First-principles data

Hf2ZrS4Se2 in Cm, #8, 2D sheet, 1 monolayer
functional: MGGAC
remark: doubtful
electron effective mass: 0.47 m_e

ordered WS1.5Te0.5 in P2/m, #10, 2D sheet, 1 monolayer
functional: HISS
electron effective mass: 0.41 m_e

PbCdBr2I2 in C2/m, #12
functional: rVV10
electron effective mass: 0.33 m_e

MgTiO3 perovskite in Pnma, #62
functional: rSCAN
electron effective mass: 0.97 m_e

Cs2SnCl2At2 in I4/mmm
functional: TM
electron effective mass: 0.30 m_e

Cd2SnS4 in I-4, #82
functional: HLE16
electron effective mass: 0.41 m_e

Ba3Sr3ZrO8 in C2/m, #12
functional: rSCAN
electron effective mass: 0.63 m_e

GaTaO4 in I41md
functional: HSE06
electron effective mass: 0.85 m_e

ordered MgAl1.5In0.5Te4 in Pm, #6
functional: WC
electron effective mass: 0.18 m_e

BaSr2TaN3 in Amm2, #38
functional: SG4
electron effective mass: 0.72 m_e

ordered MoSSe0.5Te0.5 in C2/m, #12
functional: LDA
electron effective mass: 0.78 m_e

Ba2PI in R-3m, #166
functional: r2SCAN
electron effective mass: 0.47 m_e